Calculated properties

When tetragonal germanium disulphide in I-42d is calculated with a fit to the RPA's screening (on r2SCAN's bands), the screening wavenumber is 1.22 Å⁻¹.

When monoclinic Li3Al2H8(BH4) in P2_1/c is calculated with a fit to the RPA's screening (on r2SCAN's bands), the screening wavenumber is 1.16 Å⁻¹.